MgFeGaO4 [Imma] | r2SCAN, with HSE06's ε∞ | highest optical phonon frequency for q → 0 including the nonanalytic term 700 cm^-1
Fe2P3O10 [P21/m] | r2SCAN+U, with HSE06's ε∞ | highest optical phonon frequency for q → 0 including the nonanalytic term 1323 cm^-1 | inverse effective dielectric constant (1/ε_∞ − 1/ε_0) 0.159
Li2MnSnSe4 [Pc] | r2SCAN, with PBEsol+U's ε∞ | highest optical phonon frequency for q → 0 including the nonanalytic term 355 cm^-1
NiGeO3 [R-3] | r2SCAN, with HSE06's ε∞ | highest optical phonon frequency for q → 0 including the nonanalytic term 729 cm^-1